Computed values

Co5PdAl6 [No. 65], +1.5% uniaxial strain along [010], other dimensions held; DFT (PBEsol); average distance from each atom to its closest neighbor 2.461 Å; shortest Al nearest-neighbour distance 2.439 Å; distance from aluminum to the furthest atom in its first coordination sphere 3.031 Å
CaLaPt2Ni6B2 [No. 191], +2% biaxial strain in the (0001) plane, other dimensions held; r2SCAN meta-GGA; average distance from each atom to its closest neighbor 2.288 Å; shortest La nearest-neighbour distance 3.036 Å; distance from lanthanum to the furthest atom in its first coordination sphere 3.036 Å